Compound & System & Method & Remark & W 4f7/2 binding energy (referenced to the Fermi level, calibrated to one measured line) [eV] & Tungsten 4f7/2 core-electron binding energy shift (ΔCEBE) from the same level in the substrate [eV] \\
\hline
clean W(110) surface & surface W atom (bonded to 10 W, and to Al of the adsorbate; level with the adsorbate-free surface's top heavy atom; one of 2 alike) beside reacted AlMe2(OiPr) (split into C4H10AlO (on W) and CH3 (on W)), coverage 0.88 per nm² & RPBE ΔSCF on r2SCAN+rVV10 geometries & its lab check passed, but had no case like this; other products may be lower & 30.99 & -0.40 \\